First-principles data

compound  system  functional  remark  transition-state energy relative to the separated reactants [eV]  energy barrier with respect to the adsorbed state [eV]  inhibitor-induced shift in transition-state energy (inhibited minus uninhibited surface, each at its best site) [eV]
non-crystalline SiO2 with 4.1 surface OH groups per square nanometer  reaction O-H* + Ru(EtCp)(NC4H4) → O-Ru(EtCp)* + pyrrole (Ru(EtCp)(NC4H4) = (ethylcyclopentadienyl)(pyrrolyl)ruthenium) at a full inhibitor layer of acetic acid (bound by AcOH + OH* → C2H3O2* + H2O; 3.4 per nm²), 1.45 nm² supercell  ωB97M-V//r²SCAN+rVV10  not checked against measurements; from a constrained structure, not a true saddle; one patch of a glass that a learned potential made; the slab has a lower form  1.75  2.61  2.08